First-principles data

r2SCAN on r2SCAN+rVV10 geometries run on freestanding (101)-oriented monoclinic HfO2 (P21/c) thin film with a thickness of 8 cation layers, each surface carrying 3 added H2O per 41 Å² (remark: not checked against measurements) finished: E − E_ref (ref.: bulk monoclinic P21/c with isolated H2O at 0 K) = -3.0 meV per cation
one-shot HSE06 on r2SCAN+rVV10 orbitals and geometries run on antipolar Pbca Hf0.5Zr0.5O2 (201) slab in vacuum (8 cation layers), 6 H2O adsorbed on each side of the slab per 75 Å² cell, Hf and Zr on alternating planes, indexed to a 10.0 × 5.2 × 5.1 Å bulk cell (remark: not checked against measurements) finished: E − E_ref (ref.: bulk monoclinic P21/c with isolated H2O at 0 K) = 38.6 meV per cation, relative energy of the parent bulk polymorph, referenced to bulk monoclinic P21/c = 54.8 meV per cation